Calculated properties

dielectric-dependent r2SCAN hybrid on r2SCAN geometries gives the Frank partial at the edge of an interstitial-type faulted loop in BAs (F-43m, cubic) (Burgers vector 1/3⟨111⟩, line along ⟨110⟩, fault plane (111), core structure: 5/7 ring, with every atom fourfold, dipole array with cores 17 Å apart) (remark: the same calculation in r2SCAN missed its lab check; the cell has little or no gap, so it may not be converged; an electronic state is unsure) a mean dislocation core energy difference from the lowest r2SCAN structure, averaged over As and B cores of 0.043 eV/Å.
dielectric-dependent r2SCAN hybrid on r2SCAN geometries predicts that the Shockley partial with its Burgers vector at 90° to the dislocation line in GaAs (F-43m, cubic) (Burgers vector 1/6⟨112⟩, line along ⟨110⟩, glide plane (111), core structure: glide set, with the single-period reconstruction, dipole array with cores 20 Å apart) (remark: the same calculation in r2SCAN missed its lab check; the cell has little or no gap, so it may not be converged; an electronic state is unsure) has a mean dislocation core energy difference from the lowest r2SCAN structure, averaged over As and Ga cores of 0.053 eV/Å.
r2SCAN gives the full screw dislocation in AlSb (F-43m, cubic) (Burgers vector 1/2⟨110⟩, line along ⟨110⟩, core structure: glide set, reconstructed with a double period, dipole array with cores 21 Å apart) (remark: this method missed its lab check; the lowest core is split in two, so its energy depends on the cell) a core energy relative to the lowest-energy core structure in r2SCAN of 0.039 eV/Å.
r2SCAN predicts that the 90° Shockley partial in Ge (Fd-3m) (Burgers vector 1/6⟨112⟩, line along ⟨110⟩, glide plane (111), core structure: glide set, with the single-period reconstruction, dipole array with cores 20 Å apart) (remark: this method missed its lab check) has a core energy relative to the lowest-energy core structure in r2SCAN of 0.047 eV/Å.